DFT results

## tetragonal ordered Cs0.5K0.5HI2 (#97), at 1 GPa
CHGNet 0.3.0 (machine-learned potential) results
remark: without LO-TO splitting
top zone-centre optical mode: 336 cm^-1

## tetragonal magnesium selenide (MgSe) (#129)
rev-vdW-DF2 results
volume per atom: 23.8 Å³/atom

## monoclinic Pt3S4Se2SnTe2 (#8)
HSE06+D3(BJ) results
calculated VBM–CBM gap: 0.47 eV

## monoclinic Ge2PbSi5 (#8), lattice parameters set to Sn2PbSi5 values
PET-MAD-S 1.6 (machine-learned potential) results
wavenumber of the lowest-lying optical phonon at the Brillouin zone centre (negative if imaginary): 64.92 cm^-1

## trigonal AlGa2In3N6 (#156)
DFT-PBEsol results
E_f: -0.35 eV per atom

## trigonal In7Zn2 (#162), lattice parameters set to In7Pb2 values
vdW-DF-C09 results
remark: without LO-TO splitting
top zone-centre optical mode: 95 cm^-1

## monoclinic CoFe3Ni2 (#12)
PBEsol+DMFT results
calculated VBM–CBM gap: 0.00 eV

## hexagonal Ba2CuP2Zn (#187)
hybrid DFT (HSE06) results
net spin moment: 0.12 Bohr magnetons per atom